DFT results

1. InAl2P3 [#9]: DFT (r2SCAN) (remark: signs depend on the cell's orientation) Pockels coefficient (r33) -1.63 pm/V, Pockels coefficient (r21) -1.15 pm/V, Pockels coefficient (r62) -1.12 pm/V, Pockels coefficient (r11) 1.06 pm/V, Pockels coefficient (r51) 0.78 pm/V, Pockels coefficient (r42) 0.78 pm/V
2. 4H-PbI2: r2SCAN and r2SCAN+rVV10 (remark: signs depend on the cell's orientation) Pockels coefficient (r51) 0.63 pm/V, Pockels coefficient (r33) 0.53 pm/V, Pockels coefficient (r13) 0.19 pm/V
3. SrSn3S4 [#6]: r2SCAN and r2SCAN+rVV10 (remark: signs depend on the cell's orientation) Pockels coefficient (r33) 11.4 pm/V, Pockels coefficient (r62) -4.58 pm/V, Pockels coefficient (r23) -4.36 pm/V, Pockels coefficient (r11) -2.95 pm/V, Pockels coefficient (r31) -2.72 pm/V, Pockels coefficient (r53) -2.55 pm/V
4. MgS [#160]: DFT (r2SCAN) (remark: signs depend on the cell's orientation) Pockels coefficient (r33) 0.72 pm/V, Pockels coefficient (r13) -0.22 pm/V, Pockels coefficient (r51) -0.19 pm/V, Pockels coefficient (r22) -0.08 pm/V
5. FeAsP [#31]: DFT (r2SCAN) (remark: signs depend on the cell's orientation) Pockels coefficient (r23) -0.86 pm/V, Pockels coefficient (r33) -0.64 pm/V, Pockels coefficient (r13) -0.62 pm/V, Pockels coefficient (r42) -0.45 pm/V, Pockels coefficient (r51) -0.21 pm/V
6. GaSiAsSe [#156]: r2SCAN and r2SCAN+rVV10 (remark: signs depend on the cell's orientation) Pockels coefficient (r51) -0.47 pm/V, Pockels coefficient (r13) -0.28 pm/V, Pockels coefficient (r22) -0.11 pm/V, Pockels coefficient (r33) 0.07 pm/V
7. CaIn2ZrO6 [#146]: DFT (r2SCAN) (remark: signs depend on the cell's orientation) Pockels coefficient (r33) -2.09 pm/V, Pockels coefficient (r11) -1.78 pm/V, Pockels coefficient (r13) -0.58 pm/V, Pockels coefficient (r51) -0.41 pm/V, Pockels coefficient (r41) 0.41 pm/V, Pockels coefficient (r22) 0.33 pm/V
8. Ag3Cu3P2S8 [#1]: DFT (r2SCAN) (remark: signs depend on the cell's orientation) Pockels coefficient (r11) -2.25 pm/V, Pockels coefficient (r21) 1.90 pm/V, Pockels coefficient (r62) 1.56 pm/V, Pockels coefficient (r31) 1.35 pm/V, Pockels coefficient (r53) 1.23 pm/V, Pockels coefficient (r51) -0.74 pm/V
9. SrB2Se6 [Cmc21]: r2SCAN and r2SCAN+rVV10 (remark: signs depend on the cell's orientation) Pockels coefficient (r51) 1.90 pm/V, Pockels coefficient (r23) 0.92 pm/V, Pockels coefficient (r33) 0.79 pm/V, Pockels coefficient (r42) 0.48 pm/V, Pockels coefficient (r13) 0.02 pm/V
10. Cs2LiPO4 [#36]: DFT (r2SCAN) (remark: signs depend on the cell's orientation) Pockels coefficient (r33) 2.48 pm/V, Pockels coefficient (r13) -2.36 pm/V, Pockels coefficient (r51) -2.12 pm/V, Pockels coefficient (r42) 0.47 pm/V, Pockels coefficient (r23) 0.16 pm/V
11. CuZn2AlTe4 [I-42m]: r2SCAN and r2SCAN+rVV10 (remark: signs depend on the cell's orientation) Pockels coefficient (r41) -3.04 pm/V, Pockels coefficient (r63) -2.85 pm/V
12. SrGa2O4 [#4]: DFT (r2SCAN) (remark: signs depend on the cell's orientation) Pockels coefficient (r41) 0.25 pm/V, Pockels coefficient (r63) -0.03 pm/V